We ran HSE06, harmonic on Sr2Cu7O9 in P42/mmc (element: Sr) and found that its per-axis RMS thermal displacement of Sr atoms at 298 K from HSE06 is 0.067 angstrom.